Simulation summary

Cl6Mg2Mn (space group C2/m, no. 12), 2D sheet, 1 monolayer by rVV10 -> magnetization M 0.56 μB/atom